W substituting for Ni at the coincidence interface of NiAl(110) with bcc Ta(110), one solute atom per 0.70 nm², matched at 2:3 surface cells, rotated by 0°, Ta strained by 0.1% and 0.1%
functional: DFT-r2SCAN
remark: not checked against measurements; an idealized interface, with no sites tried inside the Ta; the conductor would break within itself first
energy to segregate from a substitutional site in bulk NiAl to the Ta fracture surface (negative if bound): 0.40 eV